Computed values

Calculations on O12 Pb1 Rb2 W3 [R$\bar{3}$m, #166] with r²SCAN yield a 4p orbital population per Rb atom (occupied states) of 6.0, a centroid of the occupied Rb 4p PDOS (E$_{VBM}$ = 0) of -8.98 eV, a 6s orbital population per Pb atom (occupied states) of 0.9, a centroid of the occupied Pb 6s PDOS (E$_{VBM}$ = 0) of -6.88 eV, a 6p orbital population per Pb atom (occupied states) of 0.8 and a centroid of the occupied Pb 6p PDOS (E$_{VBM}$ = 0) of -3.51 eV.